Computed values

monoclinic Sc₃Ga₂Al₆Ge [C2/m] by r²SCAN -> shear modulus 51 GPa, E 129 GPa
tetragonal Zn₂GeO₄ [I-42d] by r²SCAN -> shear modulus 40 GPa, E 108 GPa
rhombohedral SrFe₃NiP₁₂ [R-3] by r²SCAN -> shear modulus 135 GPa, E 313 GPa
trigonal PoTe₂ [P-3m1] by r2SCAN+rVV10 -> shear modulus 15 GPa, E 38 GPa
tetragonal Ag₂GaBSe₄ [I-4] by r²SCAN -> shear modulus 15 GPa, E 42 GPa
Dy2Cu2Ge3 [Cmcm] by r²SCAN -> shear modulus 69 GPa, E 171 GPa
tetragonal RuPt₅ [P4/mmm] by r²SCAN -> shear modulus 89 GPa, E 242 GPa
hexagonal MoSe₂ [P6₃mc] by r2SCAN+rVV10 -> shear modulus 34 GPa, E 83 GPa
CdGa2SiP4 [I-4] by r²SCAN -> shear modulus 49 GPa, E 123 GPa
tetragonal Zr₂N [I4₁/amd] by GGA-PBEsol -> shear modulus 92 GPa, E 233 GPa
Mg2IrTcO6 [R3] by r²SCAN -> shear modulus 72 GPa, E 194 GPa
orthorhombic BiGaO₄ [Cmmm] by r²SCAN -> shear modulus 82 GPa, E 215 GPa